Relaxed structures from a DFT study of Co on Nb's site at the 1/2⟨111⟩ edge dislocation in Nb (Im-3m)

They can include metastable forms and reference structures, such as a clean host or a free molecule. Learned potentials proposed many of the starting structures, and made any amorphous part.

The defect in the dipole's cell (CoNb413), relaxed in PBEsol with the first 226 atoms held:
414
Lattice="32.6508 0 0 0.5205 27.8185 -2.6723 0 0 8.0168" pbc="T T T"
Nb 3.41 17.716 -1.375
Nb 6.192 17.789 -1.361
Nb 11.879 22.409 -1.353
Nb 11.954 26.943 -1.353
Nb 9.033 27.004 -1.351
Nb 8.995 17.804 -1.336
Nb 11.789 17.762 -1.32
Nb 6.155 22.422 -1.344
Nb 9.017 22.437 -1.348
Nb 3.171 26.859 -1.346
Nb 6.121 26.969 -1.348
Nb 3.302 5.685 -0.053
Nb 6.39 5.885 -0.086
Nb 3.584 1.307 -0.032
Nb 12.477 1.31 0.004
Nb 6.557 1.438 -0.029
Nb 9.505 1.443 -0.002
Nb 21.5 5.403 -0.008
Nb 27.224 5.407 -0.016
Nb 18.624 5.462 0.002
Nb 30.104 5.469 -0.021
Nb 0.351 5.561 -0.037
Nb 15.724 5.557 0.021
Nb 12.765 5.692 0.037
Nb 21.573 10.046 -0.038
Nb 24.371 10.016 -0.019
Nb 27.172 10.042 0.006
Nb 18.805 10.137 -0.041
Nb 29.946 10.129 0.016
Nb 16.091 10.279 -0.03
Nb 32.67 10.267 0.012
Nb 2.693 10.448 0
Nb 13.425 10.468 -0.014
Nb 5.356 10.669 -0.003
Nb 10.761 10.688 -0.009
Nb 8.059 10.792 -0.005
Nb 2.559 15.285 -0.034
Nb 13.566 15.306 0.016
Nb 5.293 15.411 -0.029
Nb 10.831 15.423 0.014
Nb 8.061 15.461 -0.008
Nb 5.227 20.105 -0.019
Nb 8.063 20.132 -0.009
Nb 10.899 20.116 -0.001
Nb 13.72 20.061 -0.001
Nb 13.863 24.626 -0.031
Nb 5.172 24.683 -0.001
Nb 8.065 24.728 -0.011
Nb 10.952 24.707 -0.021
Nb 9.659 5.895 0.06
Nb 4.67 8.166 1.25
Nb 7.227 8.385 1.241
Nb 32.135 3.3 1.299
Nb 2.482 3.455 1.286
Nb 5.515 3.633 1.29
Nb 8.533 3.694 1.328
Nb 20.587 7.726 1.312
Nb 23.418 7.691 1.316
Nb 26.255 7.699 1.328
Nb 29.085 7.746 1.334
Nb 17.778 7.8 1.318
Nb 31.895 7.833 1.331
Nb 15.009 7.916 1.344
Nb 2.006 7.959 1.305
Nb 17.977 12.588 1.302
Nb 31.684 12.628 1.341
Nb 1.711 12.812 1.332
Nb 15.299 12.77 1.318
Nb 4.395 12.996 1.317
Nb 12.624 12.958 1.338
Nb 7.131 13.103 1.322
Nb 9.905 13.091 1.343
Nb 4.333 17.747 1.3
Nb 7.125 17.8 1.319
Nb 9.928 17.796 1.343
Nb 4.239 22.39 1.33
Nb 7.11 22.431 1.327
Nb 9.97 22.432 1.323
Nb 12.837 22.391 1.317
Nb 4.16 26.903 1.324
Nb 12.938 26.906 1.319
Nb 7.095 26.991 1.324
Nb 10.002 26.994 1.32
Nb 14.587 3.4 1.363
Nb 11.556 3.588 1.361
Nb 12.324 8.103 1.392
Nb 9.76 8.363 1.449
Nb 12.713 17.734 1.354
Nb 1.583 1.199 2.643
Nb 4.579 1.356 2.639
Nb 7.54 1.46 2.65
Nb 31.067 5.497 2.647
Nb 1.327 5.598 2.631
Nb 4.307 5.744 2.611
Nb 7.445 5.911 2.619
Nb 22.504 10.029 2.639
Nb 19.723 10.1 2.63
Nb 16.988 10.227 2.637
Nb 3.465 15.334 2.638
Nb 6.213 15.436 2.649
Nb 11.918 24.685 2.648
Nb 13.477 1.254 2.675
Nb 10.491 1.409 2.674
Nb 19.585 5.438 2.669
Nb 28.182 5.424 2.655
Nb 16.697 5.521 2.687
Nb 13.761 5.641 2.702
Nb 10.708 5.841 2.738
Nb 25.306 10.019 2.662
Nb 28.101 10.064 2.683
Nb 30.86 10.171 2.688
Nb 0.913 10.322 2.68
Nb 14.311 10.4 2.653
Nb 3.578 10.52 2.668
Nb 11.655 10.622 2.663
Nb 6.257 10.727 2.669
Nb 8.96 10.781 2.669
Nb 14.467 15.253 2.684
Nb 11.748 15.392 2.689
Nb 8.987 15.458 2.673
Nb 6.172 20.118 2.656
Nb 9.008 20.131 2.667
Nb 11.842 20.102 2.672
Nb 6.139 24.705 2.668
Nb 9.026 24.729 2.659
Nb 5.519 8.267 3.889
Nb 0.478 3.348 3.967
Nb 15.587 3.345 4.031
Nb 3.492 3.516 3.958
Nb 12.568 3.525 4.036
Nb 6.523 3.672 3.973
Nb 9.539 3.677 4.014
Nb 21.529 7.71 3.985
Nb 24.364 7.689 3.992
Nb 27.2 7.711 4.003
Nb 18.711 7.77 3.987
Nb 30.025 7.771 4.008
Nb 0.172 7.871 3.996
Nb 15.926 7.873 4.006
Nb 2.905 8.016 3.965
Nb 13.208 8.029 4.043
Nb 8.07 8.384 3.988
Nb 16.19 12.708 3.986
Nb 32.579 12.689 4.011
Nb 2.602 12.876 4
Nb 13.518 12.897 4.004
Nb 5.299 13.046 3.986
Nb 8.057 13.111 4.001
Nb 10.819 13.059 4.019
Nb 13.632 17.699 4.026
Nb 5.261 17.772 3.977
Nb 8.06 17.805 4
Nb 10.86 17.782 4.021
Nb 5.198 22.408 4.001
Nb 8.063 22.436 3.999
Nb 10.923 22.423 3.994
Nb 5.144 26.94 3.997
Nb 13.928 26.86 3.991
Nb 8.065 27.003 3.995
Nb 10.976 26.972 3.992
Nb 10.613 8.295 4.126
Nb 14.479 1.197 5.348
Nb 2.585 1.254 5.315
Nb 5.571 1.402 5.312
Nb 11.483 1.362 5.349
Nb 8.523 1.462 5.334
Nb 20.543 5.418 5.339
Nb 29.142 5.445 5.326
Nb 32.032 5.528 5.313
Nb 2.31 5.639 5.299
Nb 5.342 5.82 5.266
Nb 23.437 10.02 5.318
Nb 26.24 10.027 5.343
Nb 20.645 10.069 5.304
Nb 17.893 10.18 5.306
Nb 15.199 10.337 5.321
Nb 1.804 10.383 5.349
Nb 12.541 10.544 5.335
Nb 4.464 10.599 5.34
Nb 9.86 10.743 5.339
Nb 7.158 10.771 5.339
Nb 1.658 15.23 5.313
Nb 4.376 15.377 5.312
Nb 7.136 15.454 5.328
Nb 4.285 20.088 5.324
Nb 7.117 20.128 5.332
Nb 9.954 20.126 5.343
Nb 12.782 20.083 5.344
Nb 4.203 24.656 5.346
Nb 7.102 24.72 5.337
Nb 9.988 24.722 5.328
Nb 12.888 24.658 5.317
Nb 17.661 5.49 5.352
Nb 14.746 5.596 5.37
Nb 11.752 5.76 5.393
Nb 8.58 5.912 5.356
Nb 29.026 10.093 5.359
Nb 31.768 10.217 5.36
Nb 15.363 15.196 5.351
Nb 9.91 15.445 5.353
Nb 12.66 15.353 5.362
Nb 1.477 3.4 6.634
Nb 4.504 3.579 6.631
Nb 3.794 8.084 6.621
Nb 6.368 8.347 6.551
Nb 16.581 3.294 6.699
Nb 13.58 3.459 6.709
Nb 10.547 3.64 6.699
Nb 7.53 3.692 6.659
Nb 19.647 7.746 6.658
Nb 22.473 7.699 6.658
Nb 25.31 7.691 6.669
Nb 28.143 7.726 6.677
Nb 16.848 7.834 6.669
Nb 30.961 7.8 6.679
Nb 1.093 7.912 6.66
Nb 14.101 7.968 6.701
Nb 8.903 8.386 6.742
Nb 17.082 12.647 6.652
Nb 0.82 12.751 6.68
Nb 14.409 12.833 6.669
Nb 3.497 12.938 6.667
Nb 11.725 13.014 6.689
Nb 6.211 13.083 6.66
Nb 8.982 13.107 6.681
Nb 11.458 8.194 6.768
Nb 22.593 17.114 -1.361
Nb 27.97 17.187 -1.353
Nb 19.916 17.304 -1.356
Nb 30.643 17.41 -1.354
Nb 0.675 17.586 -1.37
Nb 23.785 21.974 -1.386
Nb 20.669 22.073 -1.421
Nb 17.682 22.237 -1.392
Nb 14.762 22.342 -1.368
Nb 23.901 26.357 -1.35
Nb 20.932 26.479 -1.376
Nb 17.931 26.642 -1.368
Nb 14.927 26.807 -1.358
Nb 25.276 17.112 -1.344
Nb 17.248 17.502 -1.34
Nb 14.548 17.659 -1.321
Nb 30.07 22.157 -1.284
Nb 33.027 22.281 -1.317
Nb 3.275 22.369 -1.338
Nb 26.835 26.397 -1.334
Nb 29.809 26.537 -1.324
Nb 32.818 26.703 -1.333
Nb 26.986 21.946 -1.235
Nb 21.848 19.537 -0.154
Nb 19.243 19.813 -0.066
Nb 22.855 24.161 -0.052
Nb 19.85 24.305 -0.065
Nb 16.832 24.491 -0.053
Nb 24.354 0.817 -0.012
Nb 21.442 0.86 -0.005
Nb 27.268 0.869 -0.017
Nb 18.485 0.974 -0.005
Nb 30.228 0.985 -0.017
Nb 0.579 1.143 -0.027
Nb 15.483 1.139 0.003
Nb 24.361 5.384 -0.013
Nb 24.382 14.749 -0.015
Nb 21.635 14.788 -0.03
Nb 27.126 14.779 -0.007
Nb 18.935 14.947 -0.02
Nb 29.835 14.917 -0.008
Nb 16.257 15.133 -0.001
Nb 32.518 15.108 -0.024
Nb 24.415 19.655 0.005
Nb 32.261 19.934 0.001
Nb 2.404 20.043 -0.019
Nb 16.515 19.961 -0.022
Nb 25.844 24.074 0.044
Nb 28.879 24.25 0.041
Nb 31.913 24.444 0.029
Nb 2.243 24.589 0.011
Nb 26.969 19.486 0.118
Nb 29.544 19.771 0.051
Nb 21.756 21.971 1.217
Nb 20.502 3.14 1.341
Nb 23.396 3.095 1.329
Nb 26.284 3.107 1.316
Nb 29.19 3.183 1.307
Nb 20.697 12.446 1.297
Nb 23.453 12.379 1.313
Nb 26.216 12.39 1.33
Nb 28.968 12.472 1.345
Nb 23.496 17.117 1.308
Nb 26.172 17.136 1.329
Nb 20.802 17.219 1.32
Nb 28.865 17.255 1.32
Nb 18.137 17.441 1.326
Nb 31.537 17.472 1.315
Nb 1.58 17.634 1.298
Nb 15.455 17.611 1.347
Co 24.891 22.105 1.321
Nb 18.659 22.19 1.268
Nb 1.351 22.315 1.348
Nb 15.723 22.312 1.294
Nb 24.872 26.336 1.325
Nb 21.935 26.402 1.312
Nb 27.813 26.418 1.337
Nb 18.943 26.576 1.306
Nb 30.805 26.589 1.343
Nb 1.168 26.757 1.334
Nb 15.929 26.753 1.312
Nb 17.571 3.247 1.35
Nb 27.997 21.998 1.423
Nb 31.072 22.201 1.372
Nb 22.695 19.45 2.528
Nb 22.546 14.76 2.648
Nb 19.829 14.883 2.646
Nb 0.762 15.169 2.645
Nb 20.133 19.74 2.582
Nb 17.434 19.917 2.637
Nb 23.905 24.058 2.6
Nb 20.868 24.232 2.603
Nb 17.83 24.432 2.613
Nb 14.846 24.586 2.634
Nb 22.419 0.826 2.667
Nb 25.326 0.817 2.654
Nb 19.476 0.925 2.669
Nb 28.25 0.894 2.656
Nb 31.226 1.035 2.654
Nb 16.486 1.081 2.673
Nb 22.454 5.391 2.662
Nb 25.314 5.386 2.657
Nb 25.295 14.751 2.658
Nb 28.035 14.813 2.669
Nb 30.731 14.982 2.659
Nb 17.148 15.073 2.666
Nb 25.24 19.654 2.661
Nb 30.441 19.837 2.702
Nb 0.534 19.974 2.664
Nb 14.655 20.034 2.666
Nb 3.343 20.069 2.652
Nb 26.891 24.171 2.7
Nb 29.896 24.324 2.709
Nb 32.908 24.5 2.695
Nb 3.224 24.626 2.678
Nb 27.82 19.567 2.788
Nb 22.761 21.923 3.88
Nb 19.663 22.14 3.923
Nb 21.469 3.116 4.008
Nb 24.356 3.085 3.995
Nb 27.245 3.123 3.984
Nb 18.555 3.204 4.018
Nb 30.162 3.213 3.979
Nb 21.613 12.412 3.972
Nb 24.373 12.372 3.991
Nb 27.135 12.407 4.008
Nb 18.88 12.535 3.971
Nb 29.878 12.517 4.017
Nb 24.394 17.102 3.983
Nb 27.073 17.14 3.999
Nb 21.7 17.154 3.992
Nb 29.753 17.338 3.998
Nb 19.027 17.377 3.995
Nb 32.429 17.531 3.982
Nb 16.356 17.56 4.013
Nb 2.49 17.679 3.969
Nb 25.989 21.973 4.032
Nb 32.046 22.247 4.033
Nb 2.312 22.344 4.013
Nb 16.7 22.275 3.958
Nb 13.799 22.369 3.984
Nb 22.91 26.386 3.984
Nb 25.842 26.361 4.001
Nb 19.94 26.523 3.973
Nb 28.814 26.493 4.025
Nb 16.931 26.696 3.98
Nb 31.817 26.652 4.016
Nb 2.17 26.809 4.003
Nb 29.071 22.095 4.058
Nb 23.571 19.482 5.245
Nb 21.001 19.66 5.22
Nb 23.382 0.813 5.34
Nb 26.29 0.832 5.328
Nb 20.462 0.882 5.339
Nb 29.236 0.936 5.326
Nb 17.487 1.026 5.341
Nb 32.227 1.088 5.321
Nb 23.407 5.385 5.332
Nb 26.268 5.393 5.328
Nb 23.465 14.742 5.328
Nb 20.729 14.826 5.313
Nb 26.211 14.755 5.331
Nb 28.938 14.856 5.342
Nb 18.041 15.012 5.332
Nb 31.623 15.049 5.325
Nb 18.344 19.872 5.294
Nb 1.465 20.012 5.33
Nb 15.589 20.001 5.331
Nb 24.874 24.123 5.331
Nb 21.88 24.187 5.273
Nb 18.844 24.377 5.279
Nb 15.838 24.54 5.299
Nb 26.083 19.495 5.43
Nb 28.66 19.698 5.426
Nb 31.342 19.892 5.36
Nb 27.867 24.204 5.389
Nb 30.901 24.393 5.381
Nb 1.252 24.545 5.361
Nb 31.146 3.254 6.646
Nb 19.785 12.486 6.642
Nb 22.43 3.103 6.676
Nb 25.317 3.097 6.662
Nb 28.213 3.149 6.653
Nb 19.527 3.175 6.688
Nb 22.533 12.391 6.651
Nb 25.297 12.376 6.669
Nb 28.054 12.434 6.686
Nb 30.781 12.571 6.689

The defect in the dipole's cell (CoNb413), relaxed in PBEsol with the first 230 atoms held:
414
Lattice="32.6508 0 0 0.5205 27.8185 -2.6723 0 0 8.0168" pbc="T T T"
Nb 25.284 17.039 -1.354
Nb 22.582 17.095 -1.353
Nb 23.793 21.912 -1.389
Nb 20.648 22.086 -1.402
Nb 17.668 22.239 -1.383
Nb 23.89 26.363 -1.35
Nb 20.927 26.477 -1.362
Nb 17.927 26.644 -1.361
Nb 14.924 26.809 -1.356
Nb 19.906 17.304 -1.349
Nb 17.246 17.505 -1.334
Nb 26.84 26.405 -1.327
Nb 3.302 5.685 -0.053
Nb 6.39 5.885 -0.086
Nb 21.847 19.557 -0.133
Nb 19.237 19.814 -0.052
Nb 19.835 24.319 -0.05
Nb 24.354 0.816 -0.009
Nb 21.44 0.858 -0.006
Nb 27.271 0.87 -0.011
Nb 18.482 0.978 -0.004
Nb 15.481 1.141 0.003
Nb 12.477 1.31 0.004
Nb 21.5 5.403 -0.008
Nb 24.36 5.384 -0.013
Nb 27.224 5.407 -0.016
Nb 18.624 5.462 0.002
Nb 30.104 5.469 -0.021
Nb 0.351 5.561 -0.037
Nb 15.724 5.557 0.021
Nb 12.765 5.692 0.037
Nb 21.573 10.046 -0.038
Nb 24.371 10.016 -0.019
Nb 27.172 10.042 0.006
Nb 18.805 10.137 -0.041
Nb 29.946 10.129 0.016
Nb 16.091 10.279 -0.03
Nb 13.425 10.468 -0.014
Nb 24.377 14.71 -0.019
Nb 21.621 14.776 -0.034
Nb 27.14 14.761 -0.001
Nb 18.927 14.946 -0.017
Nb 16.256 15.135 0.001
Nb 24.396 19.438 -0.031
Nb 25.882 24.14 0.009
Nb 22.866 24.154 -0.032
Nb 16.822 24.494 -0.044
Nb 9.659 5.895 0.06
Nb 4.67 8.166 1.25
Nb 7.227 8.385 1.241
Nb 20.5 3.145 1.339
Nb 23.394 3.094 1.328
Nb 26.281 3.11 1.319
Nb 17.57 3.249 1.349
Nb 29.187 3.184 1.31
Nb 32.135 3.3 1.299
Nb 2.482 3.455 1.286
Nb 5.515 3.633 1.29
Nb 8.533 3.694 1.328
Nb 20.587 7.726 1.312
Nb 23.418 7.691 1.316
Nb 26.255 7.699 1.328
Nb 29.085 7.746 1.334
Nb 17.778 7.8 1.318
Nb 31.895 7.833 1.331
Nb 15.009 7.916 1.344
Nb 2.006 7.959 1.305
Nb 20.691 12.442 1.295
Nb 23.449 12.367 1.309
Nb 26.223 12.377 1.333
Nb 28.975 12.471 1.346
Nb 17.977 12.588 1.302
Nb 15.299 12.77 1.318
Nb 23.482 17.05 1.316
Nb 26.185 17.077 1.317
Nb 20.791 17.225 1.321
Nb 18.135 17.444 1.333
Nb 24.929 21.908 1.348
Nb 21.684 22.006 1.252
Nb 18.651 22.197 1.285
Nb 21.92 26.427 1.311
Nb 24.873 26.358 1.333
Nb 27.831 26.449 1.347
Nb 18.929 26.586 1.311
Nb 15.924 26.755 1.314
Nb 14.587 3.4 1.363
Nb 11.556 3.588 1.361
Nb 12.324 8.103 1.392
Nb 9.76 8.363 1.449
Nb 22.695 19.476 2.53
Nb 31.067 5.497 2.647
Nb 1.327 5.598 2.631
Nb 4.307 5.744 2.611
Nb 7.445 5.911 2.619
Nb 22.504 10.029 2.639
Nb 19.723 10.1 2.63
Nb 16.988 10.227 2.637
Nb 22.532 14.739 2.639
Nb 19.82 14.884 2.649
Nb 20.125 19.745 2.602
Nb 17.428 19.921 2.644
Nb 20.848 24.253 2.623
Nb 17.82 24.44 2.623
Nb 22.415 0.834 2.666
Nb 25.322 0.824 2.663
Nb 19.474 0.93 2.667
Nb 28.252 0.904 2.662
Nb 16.484 1.085 2.673
Nb 13.477 1.254 2.675
Nb 19.585 5.438 2.669
Nb 22.454 5.392 2.662
Nb 25.314 5.388 2.658
Nb 28.182 5.424 2.655
Nb 16.697 5.521 2.687
Nb 13.761 5.641 2.702
Nb 10.708 5.841 2.738
Nb 25.306 10.019 2.662
Nb 28.101 10.064 2.683
Nb 30.86 10.171 2.688
Nb 14.311 10.4 2.653
Nb 11.655 10.622 2.663
Nb 25.303 14.714 2.66
Nb 17.146 15.073 2.667
Nb 25.23 19.433 2.723
Nb 23.873 24.131 2.653
Nb 26.89 24.174 2.693
Nb 5.519 8.267 3.889
Nb 22.733 21.94 3.919
Nb 21.468 3.121 4.008
Nb 24.356 3.092 3.997
Nb 27.246 3.13 3.988
Nb 18.552 3.208 4.018
Nb 30.165 3.218 3.98
Nb 0.478 3.348 3.967
Nb 15.587 3.345 4.031
Nb 12.568 3.525 4.036
Nb 6.523 3.672 3.973
Nb 9.539 3.677 4.014
Nb 21.529 7.71 3.985
Nb 24.364 7.689 3.992
Nb 27.2 7.711 4.003
Nb 18.711 7.77 3.987
Nb 30.025 7.771 4.008
Nb 0.172 7.871 3.996
Nb 15.926 7.873 4.006
Nb 2.905 8.016 3.965
Nb 13.208 8.029 4.043
Nb 8.07 8.384 3.988
Nb 21.606 12.408 3.969
Nb 24.373 12.36 3.989
Nb 27.144 12.4 4.012
Nb 18.876 12.534 3.97
Nb 16.19 12.708 3.986
Nb 24.383 17.029 3.989
Nb 21.682 17.154 3.994
Nb 19.022 17.378 4
Nb 16.354 17.561 4.016
Nb 19.643 22.148 3.95
Nb 16.693 22.278 3.967
Nb 22.907 26.388 3.986
Nb 25.856 26.374 4.014
Nb 19.931 26.53 3.982
Nb 16.925 26.699 3.984
Nb 10.613 8.295 4.126
Nb 26.003 21.923 4.066
Nb 23.555 19.439 5.239
Nb 20.999 19.66 5.246
Nb 23.385 0.819 5.338
Nb 26.294 0.843 5.334
Nb 20.46 0.89 5.339
Nb 29.24 0.946 5.333
Nb 17.484 1.03 5.343
Nb 14.479 1.197 5.348
Nb 20.543 5.418 5.339
Nb 23.407 5.386 5.333
Nb 26.268 5.395 5.329
Nb 29.142 5.445 5.326
Nb 32.032 5.528 5.313
Nb 2.31 5.639 5.299
Nb 5.342 5.82 5.266
Nb 23.437 10.02 5.318
Nb 26.24 10.027 5.343
Nb 20.645 10.069 5.304
Nb 17.893 10.18 5.306
Nb 15.199 10.337 5.321
Nb 12.541 10.544 5.335
Nb 23.452 14.719 5.317
Nb 26.226 14.729 5.34
Nb 20.717 14.826 5.315
Nb 18.036 15.011 5.334
Nb 18.34 19.873 5.304
Nb 24.876 24.126 5.34
Nb 21.859 24.197 5.301
Nb 18.825 24.383 5.294
Nb 15.83 24.543 5.306
Nb 17.661 5.49 5.352
Nb 14.746 5.596 5.37
Nb 11.752 5.76 5.393
Nb 8.58 5.912 5.356
Nb 29.026 10.093 5.359
Nb 31.768 10.217 5.36
Nb 26.088 19.455 5.444
Nb 31.147 3.257 6.648
Nb 1.477 3.4 6.634
Nb 3.794 8.084 6.621
Nb 6.368 8.347 6.551
Nb 22.526 12.383 6.646
Nb 19.78 12.485 6.64
Nb 22.432 3.104 6.676
Nb 25.318 3.097 6.667
Nb 19.529 3.174 6.687
Nb 28.215 3.155 6.657
Nb 16.581 3.294 6.699
Nb 13.58 3.459 6.709
Nb 10.547 3.64 6.699
Nb 7.53 3.692 6.659
Nb 19.647 7.746 6.658
Nb 22.473 7.699 6.658
Nb 25.31 7.691 6.669
Nb 28.143 7.726 6.677
Nb 16.848 7.834 6.669
Nb 30.961 7.8 6.679
Nb 1.093 7.912 6.66
Nb 14.101 7.968 6.701
Nb 8.903 8.386 6.742
Nb 25.299 12.364 6.67
Nb 28.062 12.431 6.688
Nb 17.082 12.647 6.652
Nb 14.409 12.833 6.669
Nb 11.458 8.194 6.768
Nb 27.983 17.199 -1.358
Nb 30.644 17.421 -1.37
Nb 0.69 17.602 -1.376
Nb 3.423 17.733 -1.373
Nb 14.754 22.343 -1.362
Nb 11.948 26.939 -1.353
Nb 6.121 26.958 -1.352
Nb 9.025 26.993 -1.353
Nb 14.544 17.66 -1.318
Nb 6.168 17.844 -1.329
Nb 8.979 17.813 -1.328
Nb 11.784 17.769 -1.313
Nb 27.056 21.978 -1.279
Nb 30.115 22.167 -1.317
Nb 0.414 22.265 -1.328
Nb 3.3 22.337 -1.339
Nb 6.13 22.354 -1.312
Nb 8.994 22.419 -1.339
Nb 11.868 22.403 -1.347
Nb 29.829 26.546 -1.328
Nb 32.836 26.704 -1.333
Nb 3.178 26.847 -1.345
Nb 30.235 0.991 -0.013
Nb 0.586 1.142 -0.025
Nb 3.587 1.304 -0.03
Nb 6.558 1.434 -0.032
Nb 9.503 1.442 -0.004
Nb 32.671 10.271 0.012
Nb 2.695 10.453 0.001
Nb 5.356 10.675 -0.002
Nb 10.759 10.692 -0.009
Nb 8.057 10.797 -0.006
Nb 29.845 14.928 -0.016
Nb 32.524 15.123 -0.029
Nb 2.569 15.307 -0.031
Nb 13.562 15.31 0.017
Nb 5.292 15.431 -0.027
Nb 10.821 15.435 0.017
Nb 8.047 15.484 -0.01
Nb 29.544 19.787 0.019
Nb 32.272 19.934 -0.017
Nb 2.472 20.032 -0.028
Nb 16.508 19.964 -0.016
Co 5.226 20.1 -0.019
Nb 7.999 20.124 -0.003
Nb 10.889 20.115 0.008
Nb 13.715 20.063 0.003
Nb 28.921 24.283 0.027
Nb 31.95 24.446 0.019
Nb 2.273 24.566 0.008
Nb 13.855 24.624 -0.03
Nb 5.171 24.658 -0.002
Nb 8.042 24.701 -0.012
Nb 10.934 24.695 -0.019
Nb 26.943 19.525 0.101
Nb 31.686 12.634 1.34
Nb 1.714 12.823 1.332
Nb 4.395 13.008 1.319
Nb 12.621 12.963 1.338
Nb 7.13 13.116 1.321
Nb 9.901 13.096 1.341
Nb 28.871 17.278 1.314
Nb 31.533 17.487 1.298
Nb 1.592 17.643 1.289
Nb 4.353 17.799 1.273
Nb 7.108 17.82 1.318
Nb 9.907 17.809 1.345
Nb 1.378 22.297 1.331
Nb 4.263 22.325 1.297
Nb 15.719 22.313 1.303
Nb 7.089 22.402 1.326
Nb 9.944 22.415 1.325
Nb 12.825 22.39 1.323
Nb 30.831 26.6 1.342
Nb 1.187 26.754 1.335
Nb 4.163 26.894 1.327
Nb 12.931 26.901 1.318
Nb 7.09 26.977 1.32
Nb 9.994 26.986 1.317
Nb 15.452 17.613 1.35
Nb 12.707 17.738 1.36
Nb 28.101 22.056 1.375
Nb 31.102 22.205 1.351
Nb 1.586 1.194 2.645
Nb 4.58 1.35 2.639
Nb 7.537 1.455 2.648
Nb 0.765 15.181 2.641
Nb 3.467 15.349 2.643
Nb 6.206 15.459 2.645
Nb 0.56 19.97 2.636
Nb 3.36 20.058 2.627
Nb 6.142 20.111 2.612
Nb 14.837 24.586 2.639
Nb 31.234 1.037 2.653
Nb 10.487 1.404 2.674
Nb 0.914 10.325 2.681
Nb 3.579 10.527 2.67
Nb 6.256 10.731 2.668
Nb 8.959 10.785 2.667
Nb 28.049 14.809 2.668
Nb 30.738 14.993 2.651
Nb 14.463 15.256 2.685
Nb 11.741 15.4 2.692
Nb 8.984 15.464 2.678
Nb 27.786 19.627 2.743
Nb 30.441 19.848 2.678
Nb 14.648 20.035 2.673
Nb 8.993 20.127 2.663
Nb 11.832 20.102 2.678
Nb 29.935 24.344 2.698
Nb 32.944 24.498 2.686
Nb 3.239 24.612 2.678
Nb 6.128 24.679 2.662
Nb 9.015 24.725 2.665
Nb 11.907 24.68 2.651
Nb 3.493 3.515 3.957
Nb 29.885 12.52 4.018
Nb 32.582 12.695 4.01
Nb 2.604 12.884 4.001
Nb 13.516 12.899 4.004
Nb 5.3 13.058 3.987
Nb 8.055 13.119 4
Nb 10.815 13.065 4.018
Nb 27.09 17.133 3.986
Nb 29.758 17.355 3.982
Nb 32.436 17.545 3.968
Nb 2.512 17.698 3.962
Nb 13.627 17.703 4.03
Nb 5.26 17.784 3.978
Nb 8.034 17.824 4.009
Nb 10.844 17.791 4.027
Nb 29.117 22.119 4.035
Nb 32.09 22.241 4.019
Nb 2.349 22.32 3.998
Nb 5.197 22.384 4
Nb 8.03 22.413 4.007
Nb 10.901 22.416 4
Nb 13.788 22.368 3.99
Nb 28.828 26.496 4.018
Nb 31.833 26.654 4.013
Nb 2.185 26.806 4.003
Nb 5.145 26.932 3.996
Nb 13.924 26.858 3.991
Nb 8.058 26.996 3.993
Nb 10.969 26.967 3.992
Nb 32.232 1.093 5.322
Nb 2.587 1.25 5.317
Nb 5.571 1.399 5.31
Nb 11.48 1.359 5.347
Nb 8.52 1.458 5.331
Nb 1.806 10.386 5.35
Nb 4.465 10.603 5.341
Nb 9.859 10.745 5.338
Nb 7.157 10.777 5.337
Nb 28.951 14.865 5.335
Nb 31.63 15.057 5.319
Nb 1.658 15.239 5.308
Nb 4.384 15.4 5.319
Nb 7.134 15.468 5.327
Nb 31.351 19.895 5.339
Nb 1.484 20.004 5.328
Nb 15.583 20.002 5.337
Nb 12.773 20.085 5.35
Nb 1.276 24.547 5.35
Nb 7.091 24.701 5.335
Nb 9.972 24.713 5.33
Nb 12.878 24.654 5.319
Nb 15.361 15.197 5.351
Nb 12.654 15.359 5.364
Nb 9.902 15.454 5.356
Nb 28.657 19.715 5.383
Nb 4.311 20.08 5.364
Nb 7.098 20.12 5.353
Nb 9.928 20.123 5.362
Nb 27.906 24.223 5.37
Nb 30.942 24.399 5.367
Nb 4.212 24.631 5.352
Nb 4.505 3.578 6.63
Nb 30.788 12.575 6.689
Nb 0.822 12.756 6.681
Nb 3.499 12.952 6.668
Nb 11.722 13.018 6.689
Nb 6.212 13.095 6.66
Nb 8.979 13.117 6.68
